## Mo(110) (bare) vs. AlN(0001) (top Al atoms: 75% NH2, 25% NH3), initial uptake of bis(acetylacetonato)dioxomolybdenum with no inhibitor, 10 Pa precursor partial pressure
transition-state theory on optB88-vdW//r2SCAN+rVV10 (no better than guessing on published processes) results
remark: r2SCAN+rVV10 missed its lab check on sticking probabilities; first steps on ideal surfaces, not a film's selectivity; the limits are for a further step that takes 1 s or no time; this approach missed its lab check on selectivity; uptake on AlN may be too high; uptake on Mo(110) may be too high
lower limit of log10 of the uptake rate on Mo(110) over that on AlN (150 °C): 9.8
lower limit of log10 of the uptake rate on Mo(110) over that on AlN (250 °C): 9.5
lower limit of log10 of the uptake rate on Mo(110) over that on AlN (350 °C): 9.2
upper limit of log10 of the uptake rate on Mo(110) over that on AlN (150 °C): 12.6
upper limit of log10 of the uptake rate on Mo(110) over that on AlN (250 °C): 14.2
upper limit of log10 of the uptake rate on Mo(110) over that on AlN (350 °C): 13.3